Q: What does r2SCAN on HSE06 geometries give for N on O's site next to interstitial F in monoclinic HfO2 [P21/c] (charge -1, spin 1/2, on the O site with 3 Hf at a mean 2.08 Å, about C1 symmetry, nucleus: N with 3 Hf at 2.10 to 2.15 Å and 1 F at 2.15 Å, part of the defect and with the most spin) (remark: this charge is never the stable one)?
A: The C_Q(¹⁴N) is 5.29 MHz and the Voronoi spin population of the atom is 0.783 electrons.